1. MgBeO2 (P3m1), +1.5% uniaxial strain along [1-100]: GW (G0W0@PBE) theoretical Eg 6.95 eV